Crystal & Case & Theory & Remark & out-of-plane strain normal to (110) [%] \\
\hline
CaF2-type PtGa₂ & -1% (110) biaxial strain & GGA-PBEsol & doubtful & 1.248 \\